Simulation summary

| Compound | Space group | Functional | Volume [Å³/atom] |
|---|---|---|---|
| BaCuZnIn | R3m | r2SCAN | 26.2 |